HfSiO4 (I41/amd), interstitial Co
functional: DFT-r2SCAN
remark: a lower state may be missing
μ_Co in the PAW sphere at defect charge state q = 0: 1.20 Bohr magnetons